At the HSE level, K2PdO2 (Immm) shows a theoretical least direct gap of 3.55 eV.

According to r²SCAN+rVV10, CrMn$_{2}$Cl$_{7}$ (R$\bar{3}$m, No. 166) has a theoretical least direct gap of 1.27 eV.